Computed values

Within r2SCAN+rVV10, C22H24O16Sm2 (P-1) is found to have a mh* (2° from a) of 5.8 mₑ and a m* of holes at 4° from the normal to (001) of 26 mₑ.
Li2Cr(PO4)2 (Cc) was studied in r2SCAN+U, where its effective mass of holes in the b direction equals 2.5 mₑ and its effective hole mass parallel to a equals 3.1 mₑ.
the barium zirconium nitride Ba5Zr2N6 (P-1) was studied in r2SCAN meta-GGA, where its m* of holes at 18° from the c-axis equals 3.8 mₑ, its valence-band hole effective mass at an angle of 11° to the reciprocal axis a* equals 4.8 mₑ and its effective mass of holes in a direction inclined at 21° to [011] equals 18 mₑ.
the nickel rhenium fluoride NiReF6 (R-3) was studied in r2SCAN+U, where its hole effective mass mh* in the (001) plane equals 30 mₑ and its hole mass parallel to the c-axis equals 17 mₑ.
Na3Cd2Cl7 (Cmc21) was studied in r2SCAN meta-GGA, where its hole mass parallel to the c-axis equals 3.9 mₑ, its effective mass of holes in the b direction equals 5.9 mₑ and its effective hole mass parallel to a equals 27 mₑ.
DyH2I4Nd (P-6m2) was studied in r2SCAN+rVV10, where its hole effective mass mh* in the (001) plane equals 1.5 mₑ and its hole mass parallel to the c-axis equals 1.8 mₑ.
RbTlNpBr6 (P-31c) was studied in r2SCAN+rVV10, where its hole effective mass mh* in the (001) plane equals 15 mₑ and its hole mass parallel to the c-axis equals 2.5 mₑ.
Within r2SCAN meta-GGA, the potassium iron aluminum hydride KFeAlH6 (P312) is found to have a hole effective mass mh* in the (001) plane of 8.3 mₑ.
the thallium neodymium molybdenum oxide TlNdMo2O8 (P4/nnc) was studied in r2SCAN meta-GGA, where its hole effective mass mh* in the (001) plane equals 1.8 mₑ and its hole mass parallel to the c-axis equals 9.1 mₑ.
Within r2SCAN+rVV10, C6H6CrN4S2 (P212121) is found to have a hole mass parallel to the c-axis of 26 mₑ.
the rubidium magnesium scandium bromide RbMgScBr6 (P-31c) was studied in r2SCAN+rVV10, where its hole effective mass mh* in the (001) plane equals 2.6 mₑ and its hole mass parallel to the c-axis equals 22 mₑ.
Within r2SCAN+rVV10, Br2Cl4Rb2Ti (I4/mmm) is found to have a hole effective mass mh* in the (001) plane of 2.3 mₑ and a hole mass parallel to the c-axis of 0.95 mₑ.
K2Be2Si6O15 (Cmc21) was studied in r2SCAN meta-GGA, where its effective mass of holes in the b direction equals 2.5 mₑ, its hole mass parallel to the c-axis equals 6.1 mₑ and its effective hole mass parallel to a equals 11 mₑ.
Cs3RbMn2Cl8 (P-3m1) was studied in r2SCAN+U+rVV10, where its hole effective mass mh* in the (001) plane equals 7.2 mₑ.
Within r2SCAN+rVV10, HNRa2 (P-3m1) is found to have a hole effective mass mh* in the (001) plane of 1.4 mₑ and a hole mass parallel to the c-axis of 1.6 mₑ.
AuScS2 (R-3m) was studied in r2SCAN meta-GGA, where its hole effective mass mh* in the (001) plane equals 0.56 mₑ and its hole mass parallel to the c-axis equals 0.41 mₑ.